Computed values

Task: estimate the RPBE+D3 result for ilmenite-type ZnGeO3 (R-3) (+0.5% biaxial strain in the (10-10) plane).
Answer: calculated minimum direct band gap 2.277 eV